When aqueous-phase Si–Ge bond scission in the SiGe model cluster SiH2(GeH3)-GeH3 by H2O with the assistance of ethylenediamine (EDA) (3 additional explicit water molecules, 1 M etchant, associative mechanism) is calculated with ωB97M-V/SMD//B3LYP-D4 (remark: this method missed its lab check; no saddle was found, so a constrained structure stands in for it), the second-step (Si–Ge bond scission) transition-state electronic energy relative to the reactants at infinite separation is -1.4 kJ mol⁻¹. When the aqueous oxidation of the Si-H bond of Si(OH)-H on an edge of a ten-atom cage cut from silicon and capped with H, as on a (100) face (a cluster model of silicon) by HO2⁻ (with 3 extra water molecules treated explicitly, 1 mol L⁻¹ etchant, oxidation via a multistep mechanism) is calculated with ωB97M-V/SMD//B3LYP-D4 (remark: this method missed its lab check; probably too high, as this functional overestimates saddles with a long O-O bond), the electronic energy of the second transition state relative to the separated reactants (H-O forms, Si-H breaks, O-O breaks and H transfer) is -10.7 kJ/mol.